According to r²SCAN, BaSrAgSn (space group F-43m) has an avg. Bader vol. (Ba) of 29.1 Å3, an avg. Bader vol. (Sr) of 22.1 Å3, an avg. Bader vol. (Ag) of 36.0 Å3 and an avg. Bader vol. (Sn) of 48.8 Å3.

At the r²SCAN level, RbMnAsO (space group #26) shows an energy separation to the next valence band of the same spin of 0.07 eV.

According to r²SCAN, HfPtAl (space group #189) has an avg. Bader vol. (Hf) of 13.7 Å3, an avg. Bader vol. (Pt) of 31.2 Å3 and an avg. Bader vol. (Al) of 7.3 Å3.

According to r2SCAN+rVV10, Y₄SiI₅ (space group #12) has an unscreened free-electron (Drude) plasma energy of 1.91 eV, a smallest principal Drude plasma energy ħω_p of 0.76 eV, a lowest bulk plasmon energy of 1.41 eV, an above-plasmon transparency window width of 0.00 eV, a percentage of solar radiation absorbed by an opaque slab of 69 % and a daylight transmission at 10 nm thickness of 55 %.

At the r²SCAN level, LaTaNbIr₂ (space group #119) shows a N(EF) of 0.62 per eV per atom.

At the r²SCAN level, ScRhZn (space group #189) shows an unscreened free-electron (Drude) plasma energy of 3.05 eV, a smallest principal Drude plasma energy ħω_p of 2.94 eV, a lowest bulk plasmon energy of 12.15 eV, a percentage of solar radiation absorbed by an opaque slab of 41 %, a daylight transmission at 10 nm thickness of 28 % and a width of the photon-energy range with hyperbolic dispersion of 0.00 eV.

At the r²SCAN level, LiTl₂VO₄ (space group #36) shows a ΔHf of -1.93 eV per atom.

At the r²SCAN level, LaPt₅Ga₂ (space group #71) shows a maximum ρλ over the transport axes of 26.3 ×10⁻¹⁶ Ω m².

At the r²SCAN level, Tb₂Rh₃Ge₅ (space group #72) shows a net magnetic moment excluding 4f moments of 0.10 μB per formula unit, a μ₀M (excl. 4f moments) of 0.007 T and a spin polarization P at EF (%, excl. 4f moments) of 8.

According to r²SCAN, Cu₃InS₄ (space group #31) has a dip position in the reflection spectrum of 630 nm and a reflectance at the dip of 4 %.

According to HSE06, Sr₂ScGaTe₅ (space group #36) has a calculated minimum direct band gap of 1.31 eV, a calculated band gap with SOC of 1.04 eV and a calculated lowest direct bandgap including spin-orbit interaction of 1.04 eV.

According to r²SCAN, Sc3Zr2In3 (space group Immm) has a B0 of 79 GPa.

According to r2SCAN shifted to the HSE06 gap, CeAg₂TeO₆ (space group #148) has a no(589 nm) of 2.38 and a refractive index n in the crystallographic c direction at λ = 589 nm of 2.27.

At the r2SCAN shifted to the HSE06 gap level, GaN (space group #136) shows a static refractive index n(0) of 2.19, an ε_inf of 4.81, a refractive index at 589 nm of 2.26, a long-wavelength birefringence of 0.002, a birefringence Δn at 589 nm of 0.005 and a constringence of 22. As measured, GaN (wurtzite, P63mc) has a refractive index of 2.5 and an electronic permittivity of 5.35 (high-frequency).

At the r²SCAN level, Ti₃Fe₈Si (space group #160) shows an electric field gradient (EFG) Vzz at silicon nuclei of -0.38 ×10²¹ V/m² and an asymmetry parameter of the electric field gradient at Si of 0.00.

At the r²SCAN level, CoNi₃Cu₂ (space group #164) shows a G-modulus of 81.7 GPa, an elastic modulus of 215 GPa, a Poisson's ratio of 0.32, a density ρ of 9.19 g/cm³, a bulk modulus (K) of 195 GPa and a universal anisotropy index (5G_V/GR + KV/KR − 6) of 1.2.